Simulation summary

Formula  Space group  Functional  Remark  Mixing energy relative to MoIr$_{3}$Al$_{2}$ and MoRu$_{3}$Al$_{2}$ in the P4/mmm structure [meV atom⁻¹]
Mo2RuIr5Al4  I4/mmm  DFT-r2SCAN  doubtful  -16.69